Computed values

PBEsol gives a (11-20)-oriented surface of hexagonal AgBaP (space group P63/mmc) (4.4-Å-thick slab) a theoretical smallest direct gap of 0.861 eV.
LAK predicts that a (11-20)-oriented surface of rhombohedral ordered In0.2Al0.8P0.8As0.2 (space group R3m) (4.0-Å-thick slab) has a theoretical smallest direct gap of 2.717 eV.
PBEsol gives a (1 0 0)-oriented surface of tetragonal AlI4Na (space group I-4) (14.3-Å-thick slab) a theoretical smallest direct gap of 3.757 eV.
HISS predicts that a (0 1 0)-oriented surface of monoclinic Hg3S2Se (space group Cc) (19.0-Å-thick slab) has a theoretical smallest direct gap of 1.096 eV.
HISS predicts that a free-standing 2D crystal of trigonal S5TeZr3 (space group P31m) (2L) has a theoretical smallest direct gap of 2.235 eV.
sX-LDA predicts that a (11-20)-oriented surface of trigonal ordered Mg0.5Cd0.5S0.75Te0.25 (space group P3m1) (10.5-Å-thick slab) has a theoretical smallest direct gap of 1.878 eV.
HISS gives a (11-20)-oriented surface of trigonal AsIn4N3 (space group P3m1) (7.3-Å-thick slab) a theoretical smallest direct gap of 0.943 eV.
vdW-DF-cx gives the (11-20) surface of GaAl4AsSb4 (space group R3m) (8.6 Å film) a theoretical smallest direct gap of 1.096 eV.
EV93 gives a free-standing 2D crystal of monoclinic BiIn2SbTe6 (space group Pm) (2L) a theoretical smallest direct gap of 0.481 eV.
LDA predicts that a (0 1 0)-oriented surface of orthorhombic CMgN2 (space group Pnma) (8.1-Å-thick slab) has a theoretical smallest direct gap of 3.465 eV.
HSE06 gives the (010) surface of Rb2Se5 (space group C2/m) (8.5 Å film) a theoretical smallest direct gap of 1.801 eV.
rev-vdW-DF2 gives a free-standing 2D crystal of rhombohedral ordered GaSe0.5S0.5 (space group R3m) (layer count 1) a theoretical smallest direct gap of 2.219 eV.
rVV10 gives monoclinic ordered Zr0.5Ti0.5I2 (space group Cm) (remark: doubtful: the gap is so narrow that the bands may be crossed or inverted) a theoretical smallest direct gap of 0.221 eV.
HSE06 gives a (1 0 1)-oriented surface of tetragonal Cl6PoRb2 (space group I4/m) (17.9-Å-thick slab) a theoretical smallest direct gap of 4.429 eV.
PBEsol gives Na4TlI5 (space group Immm) a theoretical smallest direct gap of 2.977 eV.
r2SCAN+D4 gives a (0 1 0)-oriented surface of monoclinic AgHgRbSe2 (space group C2/m) (8.8-Å-thick slab) a theoretical smallest direct gap of 1.576 eV.
mBEEF gives a free-standing 2D crystal of trigonal Hf3S5Te (space group P31m) (4L) a theoretical smallest direct gap of 1.528 eV.
LDA predicts that the (10-10) surface of LiRhS2 (space group P-3m1) (6.2 Å film) has a theoretical smallest direct gap of 0.211 eV.
HISS predicts that a free-standing 2D crystal of trigonal SiTe3Y (space group P-31m) (3L) has a theoretical smallest direct gap of 1.998 eV.
HSE06 gives a (1 1 0)-oriented surface of pyrite-type N2Si (6.3-Å-thick slab) a theoretical smallest direct gap of 1.966 eV.
HISS predicts that a slab model of the (100) surface of Hf2Mg3N6Ti (thickness ≈ 13 Å, indices referred to the ordered cell) has a theoretical smallest direct gap of 2.532 eV.
HLE16 gives a (0 1 0)-oriented surface of monoclinic AlCuSSe (space group Cc) (11.5-Å-thick slab) a theoretical smallest direct gap of 2.634 eV.
WC gives the (001) surface of SrPtH4 (space group Immm) (10.5 Å film) a theoretical smallest direct gap of 1.824 eV.
HSE06 predicts that a (1 1 0)-oriented surface of orthorhombic Ga2InSb3 (space group Cmc21) (4.3-Å-thick slab) has a theoretical smallest direct gap of 2.138 eV.